Simulation summary

the second transition state in the aqueous cleavage of the Si-N bond of SiCl(OH)2-NHSiH3 (a cluster model of nitride with leftover Cl) by F⁻, 3 further explicit waters, etchant at 1 mol/L, associative path; at this point: Si-N breaks and 2 H transfers by ωB97M-V/SMD//B3LYP-D4 => Wiberg bond index of the Si–N bond to the leaving group 0.48, partial charge on the central Si from IAO population analysis 1.75 e, IAO partial charge of the leaving nitrogen atom -1.03 e
gaseous GeH3Cl, name: chlorogermane by ωB97M-V//ωB97X-D3(BJ) => Ge-centred 4p character of the orbital holding the additional electron in the structurally relaxed anion 47 %, Cl-centred 3p character of the orbital holding the additional electron in the structurally relaxed anion 22 %, Ge-centred 4s character of the orbital holding the additional electron in the structurally relaxed anion 16 %, H-centred 1s character of the orbital holding the additional electron in the structurally relaxed anion 12 %, r_rms of the extra electron's orbital in the relaxed anion 2.1 angstrom